| crystal | case | functional | remark | mean strain-clamped static permittivity, electronic plus ionic | tr(ε_∞)/3 | ε_min^S (static, smallest principal value) | second-largest principal static permittivity at constant strain | largest principal static ε_r at constant strain |
|---|---|---|---|---|---|---|---|---|
| oxygen-deficient m-Hf0.25Zr0.75O2, S.G. P21/c, 4.69% of the oxygen sublattice vacant without charge compensation | stress-free, one quasi-random Zr24Hf8O61 cell | DFT-HSE06 | not checked against measurements | 18.7 | 5.09 | 15.5 | 19.4 | 21.3 |